Calculated properties

formula & symmetry & method & density of states within about 0.4 eV of the Fermi energy [states/eV per atom] & spin polarization P close to the Fermi level [%] & maximum site-projected spin moment [μB] \\
\hline
NbMoTa2S8 & Pmmm & DFT-PBE & 0.560 & 2.62 & 0.517 \\